First-principles data

According to r2SCAN, BaAg5 (space group P6/mmm, no. 191) (remark: not checked against measurements) has a share of the Fermi surface area (open sheets) of 70 %, a share of the Fermi surface area (closed electron pockets) of 26 % and a share of the Fermi surface area (closed hole pockets) of 4 %.
At the PBEsol on HSE06 geometries level, Al_Hf in o-hafnium oxide (space group Pca21, no. 29) (charge 0, spin 1/2, about C1 symmetry, nucleus: Hf with 7 O at 2.01 to 2.44 Å, 2.44 Å from the atom with the most spin) (remark: a lower, rearranged state exists; the electron may be partly the host's own; the isotropic part lacks core polarization) shows an isotropic ¹⁷⁷Hf hyperfine coupling a of -9.53 MHz and an axial ¹⁷⁷Hf hyperfine coupling b (A∥ = a + 2b) of -0.25 MHz.